1. elemental silicon (space group Fd-3m), ordered alloy with Se substituting for 1 of 16 Si atoms, neutral Si15Se cell of symmetry F-43m, in shear on (111) along [11-2], other stresses relaxed: r2SCAN strain energy at 37.6% shear strain 218.4 meV atom⁻¹, strain energy at 38.5% shear strain 226.0 meV atom⁻¹, strain energy at 39.4% shear strain 233.5 meV atom⁻¹
2. germanium (space group Fd-3m), in shear on (001) along [100], other stresses relaxed: r2SCAN strain energy at 21% shear strain 182.4 meV atom⁻¹, strain energy at 23.6% shear strain 221.4 meV atom⁻¹, strain energy at 24.5% shear strain 235.4 meV atom⁻¹, strain energy at 26.2% shear strain 261.5 meV atom⁻¹, strain energy at 28% shear strain 286.5 meV atom⁻¹
3. aluminium nitride (space group P6_3mc), ordered alloy with Sc substituting for 1 of 4 Al atoms, wurtzite structure, neutral Al3ScN4 cell of symmetry P3m1, Sc fills whole (0001) planes, in tension along [0001], other stresses relaxed: r2SCAN elastic strain energy per atom under a tensile strain of 15% 206.4 meV atom⁻¹, elastic strain energy per atom under a tensile strain of 16.5% 241.6 meV atom⁻¹, elastic strain energy per atom under a tensile strain of 17.5% 266.7 meV atom⁻¹, elastic strain energy per atom under a tensile strain of 18.8% 296.2 meV atom⁻¹, elastic strain energy per atom under a tensile strain of 20% 323.7 meV atom⁻¹
4. WSi2 (space group I4/mmm), C11b structure, in compression along [001], other stresses relaxed: r2SCAN (remark: past the first instability in r2SCAN) stored elastic energy at 30% strain in compression 4779.6 meV atom⁻¹